Computed values

| crystal | space group | functional | energy of formation [eV/atom] | experiment |
|---|---|---|---|---|
| 3R-MoS2 | - | r2SCAN+rVV10 | -1.0 | MoS2 (P63/mmc): formation enthalpy -275.4 kJ/mol (298 K) |
| Sr2Bi2S5 | P-3m1 | r2SCAN+rVV10 | -1.3 | - |
| TiSnO4 | I41md | DFT-r2SCAN | -2.6 | - |
| Sr2AlGe3 | #62 | DFT-r2SCAN | -0.6 | - |
| NiSnBr6 | P-31c | r2SCAN+rVV10 | -0.7 | - |
| Ca3Gd2Bi3 | P63/mcm | DFT-r2SCAN | -0.9 | - |
| CaTi2SnO6 | Amm2 | r2SCAN+rVV10 | -3.0 | - |
| ordered Sb2Te1.5S1.5 | #160 | r2SCAN+D4 | -0.2 | - |
| Co7Ni2 | Cmcm | DFT-r2SCAN | 0.0 | - |
| Na5GaGe2 | #11 | DFT-r2SCAN | -0.2 | - |
| Zr4GeTe5 | #166 | r2SCAN+rVV10 | -1.0 | - |
| Ag2SiS3 | Cc | r2SCAN+rVV10 | -0.5 | - |